Calculated properties

tetragonal MgZnO2 (No. 123) (uniaxial strain ∥ [100]: +1%) was studied in rigid-ion Morse (force field), where its total energy per atom referenced to zero strain equals 0.767 meV/atom and its longitudinal stress in uniaxial tension (+) or compression (−) equals 2.626 GPa.
Within PBEsol, tetragonal BaSrZr2O6 (No. 123) (ε_biax = +3.6% in the (001) plane, all other strains zero) (remark: doubtful) is found to have a total energy per atom referenced to zero strain of 41.38 meV/atom.
rhombohedral CdZnSnGeO6 (No. 146) (strained +1.8% in shear between [0001] and [1-100]) was studied in SevenNet-l3i5 (machine-learned potential), where its total energy per atom referenced to zero strain equals 0.249 meV/atom and its shearing stress equals 0.373 GPa.
Within PBE+D3(BJ), GaBNP (P-6m2) (+2.4% biaxial strain in the (0001) plane) is found to have a total energy per atom referenced to zero strain of 28.21 meV/atom and a mean in-plane stress σ∥ (positive = tensile) of 12.04 GPa.
Within PET-OMat-S (machine-learned potential), triclinic InGa3Al2P2As4 (No. 1) (uniaxial strain ∥ [100]: -2%) is found to have a total energy per atom referenced to zero strain of 3.085 meV/atom and a longitudinal stress in uniaxial tension (+) or compression (−) of -2.036 GPa.
Within PBEsol, orthorhombic ScInGaN3 (No. 44) ((001)-plane biaxial strain: +1.2%) is found to have a total energy per atom referenced to zero strain of 1.789 meV/atom and a mean in-plane stress σ∥ (positive = tensile) of 1.797 GPa.
Within SevenNet-l3i5 (machine-learned potential), Ga2InAl2N5 (R3m) (+2% biaxial strain in the (0001) plane) is found to have a total energy per atom referenced to zero strain of 11.59 meV/atom and a mean in-plane stress σ∥ (positive = tensile) of 9.064 GPa.
Within PET-OMat-S (machine-learned potential), Ir2Pt2GeSi3 (Pm) (+1% biaxial strain in the (001) plane) is found to have a total energy per atom referenced to zero strain of 2.636 meV/atom and a mean in-plane stress σ∥ (positive = tensile) of 2.755 GPa.
Within PET-MAD-S 1.6 (machine-learned potential), wurtzite GaN (P63mc) (+2% biaxial strain in the (0001) plane, other dimensions held) is found to have a total energy per atom referenced to zero strain of 12.67 meV/atom and a mean in-plane stress σ∥ (positive = tensile) of 8.599 GPa.
A 2D form of GeSSe (in-plane εxx = εyy = +2%) was studied in WC (remark: doubtful: it includes the strain energy of another functional's geometry), where its total energy per atom referenced to zero strain equals 12.78 meV/atom.
Within PET-OMAD-S (machine-learned potential), orthorhombic PtPdSi2 (No. 31) (ε_biax = +2% in the (010) plane, all other strains zero) is found to have a total energy per atom referenced to zero strain of 13.28 meV/atom and a mean in-plane stress σ∥ (positive = tensile) of 6.849 GPa.
Within PBE, rhombohedral W6Cr7 (No. 166) ((0001)-plane biaxial strain: -0.75%) is found to have a total energy per atom referenced to zero strain of 2.657 meV/atom and a mean in-plane stress σ∥ (positive = tensile) of -3.898 GPa.
Within MACE-MPA-0 (machine-learned potential), orthorhombic Ge3Si3N8 (No. 44) ((100)-plane biaxial strain: +2.25%) is found to have a total energy per atom referenced to zero strain of 17.27 meV/atom and a mean in-plane stress σ∥ (positive = tensile) of 12.55 GPa.
B27 titanium monosilicide (ε_biax = +2.25% in the (001) plane, all other strains zero) was studied in PET-MAD-S 1.6 (machine-learned potential), where its total energy per atom referenced to zero strain equals 15.07 meV/atom and its mean in-plane stress σ∥ (positive = tensile) equals 6.945 GPa.
orthorhombic CdSnHg2Se4 (No. 47) ((001)-plane biaxial strain: -4.5%) was studied in PBEsol, where its total energy per atom referenced to zero strain equals 31.96 meV/atom and its mean in-plane stress σ∥ (positive = tensile) equals -4.879 GPa.
B11 TiAg (P4/nmm) (-1.5% uniaxial strain along [100]) was studied in EAM (force field), where its total energy per atom referenced to zero strain equals 1.179 meV/atom and its longitudinal stress in uniaxial tension (+) or compression (−) equals -1.462 GPa.
Within PET-MAD-S 1.6 (machine-learned potential), monoclinic SrZn2N2 (No. 10) (uniaxial strain ∥ [100]: -1.6%) is found to have a total energy per atom referenced to zero strain of 1.320 meV/atom and a longitudinal stress in uniaxial tension (+) or compression (−) of -1.788 GPa.
Within PET-OMAD-S (machine-learned potential), tetragonal calcium titanium oxide perovskite (under uniaxial strain of -3% in the [110] direction, other dimensions fixed) is found to have a total energy per atom referenced to zero strain of 10.50 meV/atom and a longitudinal stress in uniaxial tension (+) or compression (−) of -10.60 GPa.
Within PBE+D3(BJ), trigonal Bi3Te2Se (No. 156) ((0001)-plane biaxial strain: -0.5%) is found to have a total energy per atom referenced to zero strain of 0.324 meV/atom and a mean in-plane stress σ∥ (positive = tensile) of -0.333 GPa.
hexagonal zirconium mononitride (No. 194) ((10-10)-plane biaxial strain: +1.5%) was studied in PET-OMat-S (machine-learned potential), where its total energy per atom referenced to zero strain equals 7.854 meV/atom and its mean in-plane stress σ∥ (positive = tensile) equals 6.849 GPa.
Within rigid-ion Morse (force field), 2H-copper(I) aluminate (No. 194) (ε_biax = +2% in the (0001) plane, all other strains zero) is found to have a total energy per atom referenced to zero strain of 9.226 meV/atom and a mean in-plane stress σ∥ (positive = tensile) of 7.186 GPa.
orthorhombic KCO2 (No. 55) (strained +1.5% in shear between [010] and [001]) was studied in revPBE, where its total energy per atom referenced to zero strain equals 0.019 meV/atom and its shearing stress equals 0.030 GPa.
Within GFN1-xTB (tight binding), rhombohedral VTiCN (No. 160) (uniaxial strain ∥ [0001]: -1.2%) is found to have a total energy per atom referenced to zero strain of 1.120 meV/atom and a longitudinal stress in uniaxial tension (+) or compression (−) of -3.179 GPa.
Si3H (P-3m1) (+2% biaxial strain in the (0001) plane, other dimensions held) was studied in LDA, where its total energy per atom referenced to zero strain equals 8.649 meV/atom and its mean in-plane stress σ∥ (positive = tensile) equals 3.872 GPa.
CuPt-ordered GaAlAs2 (R3m) (+2.4% uniaxial strain along [0001]) was studied in PBE, where its total energy per atom referenced to zero strain equals 4.921 meV/atom and its longitudinal stress in uniaxial tension (+) or compression (−) equals 2.830 GPa.
Within CHGNet 0.3.0 (machine-learned potential), VRuO4 (Cmmm) (+2% biaxial strain in the (001) plane, other dimensions held) (remark: doubtful: it relaxed to a cell whose proportions differ from the given one's by over 8%) is found to have a total energy per atom referenced to zero strain of 8.909 meV/atom and a mean in-plane stress σ∥ (positive = tensile) of 6.633 GPa.
Within rigid-ion Morse (force field), Ba2ZrTiO6 (P4/mmm) (+2.4% uniaxial strain along [001], other dimensions held) is found to have a total energy per atom referenced to zero strain of 6.965 meV/atom and a longitudinal stress in uniaxial tension (+) or compression (−) of 6.415 GPa.
GeSi3 (R3m) (+4.5% biaxial strain in the (0001) plane, other dimensions held) was studied in PET-MAD-S 1.6 (machine-learned potential), where its total energy per atom referenced to zero strain equals 49.66 meV/atom and its mean in-plane stress σ∥ (positive = tensile) equals 7.776 GPa.
orthorhombic HfTiSi2 (No. 26) (ε_biax = +2% in the (001) plane, all other strains zero) was studied in PET-OMAD-S (machine-learned potential), where its total energy per atom referenced to zero strain equals 13.12 meV/atom and its mean in-plane stress σ∥ (positive = tensile) equals 6.436 GPa.
Within PET-MAD-S 1.6 (machine-learned potential), monoclinic In6Se7 (No. 11) ((100)-plane biaxial strain: -1.5%) is found to have a total energy per atom referenced to zero strain of 2.537 meV/atom and a mean in-plane stress σ∥ (positive = tensile) of -1.055 GPa.
trigonal CdHgSTe (No. 156) ((0001)-plane biaxial strain: -1.5%) was studied in PBEsol, where its total energy per atom referenced to zero strain equals 3.415 meV/atom and its mean in-plane stress σ∥ (positive = tensile) equals -1.185 GPa.
monoclinic WMoS2Se2 (No. 8) ((100)-plane biaxial strain: +1.5%) was studied in PET-OMAD-S+D3(BJ) (machine-learned potential), where its total energy per atom referenced to zero strain equals 6.631 meV/atom and its mean in-plane stress σ∥ (positive = tensile) equals 3.939 GPa.